First-principles data

Task: estimate the hybrid DFT (HSE06) result for H8Se3Sr8Te [C2/m, monoclinic].
Answer: average distance from Te to its 20 nearest neighbors 3.688 Å and average distance from Se to its 20 nearest neighbors 3.672 Å